First-principles data

r²SCAN+rVV10//rev-vdW-DF2 predicts that *CHCHCCH2O + *O → *CHCHCCHO + *OH on Ru(10-15) (remark: the same calculation in rev-vdW-DF2 missed its lab check) has an activation barrier with respect to the separately adsorbed reactants of 1.78 eV.
optB88-vdW//rev-vdW-DF2 gives the reaction MoCp2Cl2* + AlH2* → MoCp2Cl* + AlH2Cl* on Mo(110) (remark: the same calculation in rev-vdW-DF2 missed its lab check; the path may rise further; the barrier may be far too high, as the path may not begin at the reactant's lowest pose; only an estimate, as no saddle converged) an activation barrier with respect to the separately adsorbed reactants of 0.86 eV.